Computed values

HSE06 gives Bi₂Ba₂O₅ (space group P2₁/c) (at 1.5 GPa) a theoretical energy band gap of 2.83 eV.

HISS predicts that Ta2In3 (space group P4/m) has a theoretical energy band gap of 0.00 eV.

PBEsol predicts that Zn₂FeMn (space group I4/mmm) (at 3 GPa) has a speed of sound (longitudinal, polycrystalline) of 5.546 km/s, a polycrystalline transverse sound velocity of 2.992 km/s and a Debye temperature Θ_D from the average sound velocity of 433.8 K.

AM05 gives MnMoAs (space group P-43m) a near-Fermi-level density of states (DOS, window half-width ≈ 0.4 eV) of 0.476 states/eV per atom.

SevenNet-l3i5 (machine-learned potential) predicts that TiTa₃O₈ (space group I-42m) has a cell volume per atom of 10.6 Å^3/atom.

rVV10 predicts that C₁₈F₁₂ (space group C2/c) has a bulk elastic modulus of 12 GPa.

r2SCAN gives ordered Sc₀.₅In₀.₂₅Ga₀.₂₅N (space group Ima2) a formation energy per atom of -1.08 eV atom⁻¹.

r2SCAN predicts that ZnSe (space group Fm-3m) has a formation energy per atom of -0.53 eV atom⁻¹. When ZnSe (cubic, F-43m) is measured, the formation enthalpy is -168 kJ/mol, or -0.871 eV/atom.

PBEsol predicts that Mg2Sn2S3Se (space group R-3m) has a formation energy per atom of -0.89 eV atom⁻¹.

r²SCAN+D3(BJ) predicts that SnK₂I₆ (space group P2₁/c) (remark: doubtful: it includes the strain energy of another functional's geometry) has a formation energy per atom of -1.24 eV atom⁻¹.

MACE-MPA-0 (machine-learned potential) predicts that Co₁₂Mo₂WTa (space group P-6m2) (-2% biaxial strain in the (0001) plane) has a cell volume per atom of 11.4 Å^3/atom.

r²SCAN+D3(BJ) gives C₂₀H₁₂F₂N₄O₄ (space group Cc) (remark: doubtful: the cells may differ in a second way, such as a distortion that only some of them made, so their differences needn't come from the stated change) a theoretical energy band gap of 1.50 eV.